Calculated properties

CaMg8Hg3Zn4S16 (I-4m2) by r2SCANh -> E_form -1.26 eV atom⁻¹